Relaxed structures from a DFT study of Si on Al's site next to interstitial N in AlN (P63mc)

They can include metastable forms, forms that only their symmetry keeps from distorting, and reference structures, such as a clean host or a free molecule. Many lattices were held, and may come from another functional. Learned potentials proposed many of the starting structures, and made any amorphous part.

A supercell with the defect (79 Al, 81 N and 1 Si atoms, charge -1, net moment 1 μB), relaxed in HSE06:
161
Lattice="-12.4285 0 0 6.2142 -5.3817 9.9579 -1.5536 13.4542 0" pbc="T T T"
Al -12.413 1.812 0.027
Al -9.311 1.795 0.008
Al -6.209 1.794 0.006
Al -3.112 1.805 0.023
Al -4.664 4.491 0.005
Al -1.557 4.49 0.006
Al -3.117 7.178 -0.001
Al -10.874 9.86 0.001
Al -7.769 9.863 0
Al -1.548 9.856 0.019
Al -12.402 12.561 0.032
Al -9.305 12.554 0.017
N -10.883 4.45 1.841
N -0.043 7.182 1.837
N -10.858 -0.899 1.926
N -7.76 -0.903 1.917
N -4.657 -0.902 1.886
N -1.549 -0.897 1.887
N -9.316 1.792 1.907
N -6.217 1.796 1.907
N -3.115 1.8 1.918
N 0.007 1.792 1.918
N -7.777 4.484 1.892
N -4.672 4.491 1.908
N -1.559 4.485 1.906
N -9.338 7.165 1.878
N -6.229 7.177 1.889
N -3.129 7.176 1.896
N -10.876 9.854 1.9
N -7.774 9.855 1.897
N -4.651 9.878 1.861
N -1.55 9.858 1.912
Al -10.915 6.26 2.361
Al -10.87 0.897 2.503
Al -7.766 0.893 2.497
Al -4.665 0.89 2.487
Al -1.554 0.894 2.482
Al -9.335 3.593 2.484
Al -6.226 3.594 2.498
Al -3.116 3.595 2.501
Al -0.001 3.587 2.507
Al -7.784 6.282 2.475
Al -4.682 6.289 2.506
Al -1.573 6.285 2.496
Al -9.325 8.95 2.482
Al -6.197 8.98 2.463
Al -3.114 8.972 2.482
Al -0.001 8.951 2.488
Al -10.865 11.644 2.503
Al -7.757 11.646 2.496
Al -4.654 11.661 2.472
Al -1.552 11.659 2.481
N 1.191 6.093 4.154
N -6.15 9.008 4.347
N -9.312 -1.822 4.403
N -6.204 -1.819 4.399
N -3.098 -1.783 4.381
N 0.006 -1.798 4.387
N -7.772 0.889 4.396
N -4.672 0.895 4.389
N -1.564 0.885 4.386
N 1.555 0.886 4.4
N -0.031 3.539 4.4
N -9.339 3.593 4.382
N -6.24 3.599 4.399
N -3.131 3.591 4.397
N -7.757 6.29 4.365
N -4.702 6.299 4.403
N -1.629 6.281 4.39
N -9.307 8.962 4.376
N -3.098 8.976 4.387
N 0.003 8.956 4.388
Al -7.758 -0.917 4.978
Al -4.66 -0.903 4.973
Al -1.548 -0.899 4.972
Al 1.563 -0.911 4.978
Al -9.328 1.797 4.977
Al -6.223 1.799 4.975
Al -3.114 1.794 4.969
Al -0.013 1.774 4.983
Al -7.806 4.507 4.985
Al -4.682 4.505 4.981
Al -1.563 4.486 4.975
Al 1.533 4.474 5.004
Al -6.246 7.245 5.021
Al -3.144 7.181 4.987
Al -0.054 7.17 4.993
Al -7.721 9.812 5.015
Al 1.559 9.826 4.993
Al -4.635 9.883 4.972
Al -1.545 9.861 4.976
Si -8.921 7.397 5.226
N 2.046 6.516 5.267
N -3.094 -3.586 6.878
N 0.009 -3.583 6.881
N 3.129 -3.598 6.897
N -6.177 -3.533 6.919
N -7.767 -0.894 6.878
N -4.647 -0.882 6.876
N -1.548 -0.902 6.874
N 1.559 -0.901 6.879
N -6.219 1.798 6.877
N -3.108 1.793 6.873
N -0.011 1.773 6.883
N 3.107 1.795 6.875
N 1.528 4.418 6.906
N -7.772 4.509 6.887
N -4.661 4.486 6.883
N -1.562 4.48 6.88
N -6.15 7.178 6.927
N -3.103 7.179 6.89
N -0.056 7.188 6.893
N -9.126 7.287 7.06
Al 1.624 6.316 7.215
Al -6.202 -1.761 7.472
Al -3.1 -1.796 7.458
Al 0.005 -1.794 7.468
Al 3.11 -1.795 7.471
Al -7.778 0.898 7.457
Al -4.66 0.907 7.457
Al -1.558 0.888 7.463
Al 1.552 0.898 7.463
Al -6.219 3.596 7.458
Al -3.109 3.587 7.46
Al -0.015 3.574 7.476
Al 3.099 3.592 7.472
Al -4.627 6.276 7.491
Al -1.556 6.274 7.48
Al -6.201 8.975 7.489
Al -3.096 8.969 7.472
Al 0.005 8.961 7.477
Al -7.674 6.282 7.559
Al 3.159 9.049 7.557
N 1.573 6.292 9.289
N -4.651 -4.481 9.392
N -1.546 -4.486 9.377
N 1.558 -4.477 9.378
N 4.669 -4.446 9.432
N -6.221 -1.783 9.367
N -3.1 -1.799 9.354
N 0.001 -1.793 9.37
N 3.103 -1.787 9.375
N -4.667 0.898 9.358
N -1.559 0.892 9.362
N 1.548 0.898 9.363
N 4.643 0.894 9.352
N -6.213 3.594 9.354
N -3.109 3.586 9.362
N -0.009 3.583 9.373
N 3.118 3.586 9.369
N -7.729 6.269 9.434
N -4.641 6.275 9.393
N -1.552 6.273 9.38
Al -4.66 -0.909 9.926
Al -6.237 1.799 9.92
Al -3.109 1.794 9.938
Al 1.558 4.515 9.903
Al 0.029 7.161 9.92
Al 3.105 7.174 9.923
Al -1.555 -0.899 9.952
Al -0.004 1.795 9.953
